cubic BiCs3O3 (No. 198) by r²SCAN+rVV10 → Cs 5p electron count per atom (filled states) 5.9, centroid of the occupied Cs 5p PDOS (E_VBM = 0) -7.49 eV, Bi 6s electron count per atom (filled states) 1.4, centroid of the occupied Bi 6s PDOS (E_VBM = 0) -8.20 eV, Bi 6p electron count per atom (filled states) 1.8, centroid of the occupied Bi 6p PDOS (E_VBM = 0) -2.27 eV
monoclinic Bi2Ba6SbI3 (No. 12) by r²SCAN+rVV10 → Ba 5p electron count per atom (filled states) 6.0, centroid of the occupied Ba 5p PDOS (E_VBM = 0) -13.39 eV, Bi 6s electron count per atom (filled states) 1.8, centroid of the occupied Bi 6s PDOS (E_VBM = 0) -8.94 eV, Bi 6p electron count per atom (filled states) 5.0, centroid of the occupied Bi 6p PDOS (E_VBM = 0) -0.41 eV
C16H24CoKO10 (R3) by r²SCAN+rVV10 → C 2p electron count per atom (filled states) 2.6, centroid of the occupied C 2p PDOS (E_VBM = 0) -5.74 eV, O 2p electron count per atom (filled states) 4.5, centroid of the occupied O 2p PDOS (E_VBM = 0) -4.90 eV
C16H10CuF6N2O2 (P-1) by r²SCAN+rVV10 → N 2p electron count per atom (filled states) 3.7, centroid of the occupied N 2p PDOS (E_VBM = 0) -5.40 eV, H 1s electron count per atom (filled states) 0.7, centroid of the occupied H 1s PDOS (E_VBM = 0) -6.52 eV, Cu 3d electron count per atom (filled states) 9.3, centroid of the occupied Cu 3d PDOS (E_VBM = 0) -2.46 eV
trigonal WSc2Ba3O9 (No. 164) by r²SCAN → Ba 5p electron count per atom (filled states) 5.9, centroid of the occupied Ba 5p PDOS (E_VBM = 0) -10.58 eV, Sc 3d electron count per atom (filled states) 1.3, centroid of the occupied Sc 3d PDOS (E_VBM = 0) -2.19 eV, W 5d electron count per atom (filled states) 3.1, centroid of the occupied W 5d PDOS (E_VBM = 0) -4.34 eV
trigonal Mn2SrTl3Cl9 (No. 164) by r²SCAN+U+rVV10 → Tl 6s electron count per atom (filled states) 2.0, centroid of the occupied Tl 6s PDOS (E_VBM = 0) -3.35 eV, Tl 6p electron count per atom (filled states) 0.7, Mn 3d electron count per atom (filled states) 5.2, centroid of the occupied Mn 3d PDOS (E_VBM = 0) -2.43 eV, Cl 3p electron count per atom (filled states) 5.6
tetragonal CH3LaO7S (No. 78) by r²SCAN+rVV10 → C 2p electron count per atom (filled states) 1.9, centroid of the occupied C 2p PDOS (E_VBM = 0) -5.73 eV, S 3p electron count per atom (filled states) 1.2, centroid of the occupied S 3p PDOS (E_VBM = 0) -5.94 eV, O 2p electron count per atom (filled states) 4.8, centroid of the occupied O 2p PDOS (E_VBM = 0) -2.81 eV
CaLa2Ir2 (P4/mbm) by r²SCAN → La 5d electron count per atom (filled states) 2.3, occupied La 5d band centre relative to EF -2.36 eV, La 4f electron count per atom (filled states) 0.2, occupied La 4f band centre relative to EF -1.67 eV, Ir 5d electron count per atom (filled states) 8.2, occupied Ir 5d band centre relative to EF -2.01 eV
hexagonal ScPO4 (No. 181) by r²SCAN → Sc 3d electron count per atom (filled states) 1.2, centroid of the occupied Sc 3d PDOS (E_VBM = 0) -2.84 eV, P 3p electron count per atom (filled states) 1.0, centroid of the occupied P 3p PDOS (E_VBM = 0) -4.68 eV, O 2p electron count per atom (filled states) 5.0, centroid of the occupied O 2p PDOS (E_VBM = 0) -2.35 eV
orthorhombic Ir4Sr3Si4 (No. 71) by r²SCAN → Ir 5d electron count per atom (filled states) 8.3, occupied Ir 5d band centre relative to EF -2.87 eV, Si 3p electron count per atom (filled states) 3.0, occupied Si 3p band centre relative to EF -3.51 eV
triclinic C12H11ClN4O (No. 2) by r²SCAN+rVV10 → C 2p electron count per atom (filled states) 2.6, centroid of the occupied C 2p PDOS (E_VBM = 0) -5.25 eV, H 1s electron count per atom (filled states) 0.6, centroid of the occupied H 1s PDOS (E_VBM = 0) -5.93 eV, O 2p electron count per atom (filled states) 4.6, centroid of the occupied O 2p PDOS (E_VBM = 0) -3.50 eV
cubic Ga6RuGd2 (No. 225) by r²SCAN → Ga 4s electron count per atom (filled states) 1.0, occupied Ga 4s band centre relative to EF -6.49 eV, Ga 4p electron count per atom (filled states) 2.0, occupied Ga 4p band centre relative to EF -3.28 eV